According to ωB97M-V/SMD//B3LYP-D4, the aqueous cleavage of the Si-O bond of SiF-O at a corner of the prism Si6O9, on the edge between its two triangles, whose other corners bear H (a cluster model of SiO2) by water (microsolvated by 3 additional waters, in pure water, associative channel) (remark: this method missed its lab check) has an electronic energy of INT3 (adduct) relative to the separated reactants of 11.7 kJ/mol, an electronic energy of TS4 (Si–O bond cleavage) relative to the separated reactants of 9.6 kJ/mol and an E_elec(PC) rel. to isolated reactants of -33.8 kJ/mol.
According to ωB97M-V/SMD//B3LYP-D4, Ge–O rupture in Ge(GeH3)(OH)2–OGeH3 by HF in aqueous medium (cluster model, native GeOx) (microsolvated by 3 extra waters, 1 mol/L etchant, associative route) (remark: this method missed its lab check) has an electronic energy of INT3 (adduct) relative to the separated reactants of -52.2 kJ/mol, an electronic energy of TS4 (Ge–O bond cleavage) relative to the separated reactants of -43.1 kJ/mol and an E_elec(PC) rel. to isolated reactants of -48.1 kJ/mol.
At the ωB97M-V/SMD//B3LYP-D4 level, the aqueous cleavage of the Ge-O bond of Ge(OH)3-OGe(OH)3 (a cluster model of GeO2) by oxalic acid (3 further explicit waters, etchant at 1 mol/L, associative path) (remark: this method missed its lab check) shows an electronic energy of INT3 (adduct) relative to the separated reactants of -81.8 kJ/mol, an electronic energy change from the separated reactants to the fourth transition state (transfer of hydrogen) of -65.0 kJ/mol, an E_rel of intermediate 4 (adduct, electronic energy, zero at isolated reactants) of -76.2 kJ/mol, an electronic energy of the fifth transition state relative to the separated reactants (2 H transfers) of -44.6 kJ/mol, a ΔEel(INT5, adduct) vs. separated reactants of -62.0 kJ/mol and an E_elec(PC) rel. to isolated reactants of -78.0 kJ/mol.
According to ωB97M-V/SMD//B3LYP-D4, the splitting in aqueous solution, by the F⁻ anion with the NH4⁺ cation, of the Si–N bond in the Si(NH2)(OH)2-N(SiH3)2 cluster used to model silicon nitride (3 extra explicit H2O, [preassociated etchant] = 1 M, associative mechanism) (remark: this method missed its lab check) has an electronic energy of INT3 (adduct) relative to the separated reactants of -53.7 kJ/mol, an electronic energy of TS4 (Si–N bond cleavage) relative to the separated reactants of -46.7 kJ/mol and an E_elec(PC) rel. to isolated reactants of -109.0 kJ/mol.
According to ωB97M-V/SMD//B3LYP-D4, the aqueous cleavage of the Si-N bond of Si(CH3)(NH2)2-NHSiH3 (a cluster model of SiCN) by HF2⁻ with NH4⁺ (3 further explicit waters, etchant at 1 mol/L, its parts already together, associative path) (remark: this method missed its lab check) has an electronic energy of INT3 (adduct) relative to the separated reactants of -114.7 kJ/mol, an electronic energy change from the separated reactants to the fourth transition state (transfer of hydrogen) of -88.1 kJ/mol, an E_rel of intermediate 4 (adduct, electronic energy, zero at isolated reactants) of -97.3 kJ/mol, a H-transfer TS5 electronic energy relative to the reactant asymptote of -70.6 kJ/mol, a ΔEel(INT5, adduct) vs. separated reactants of -83.1 kJ/mol and an electronic energy of the sixth transition state relative to the separated reactants, Si-N breaks of -76.0 kJ/mol.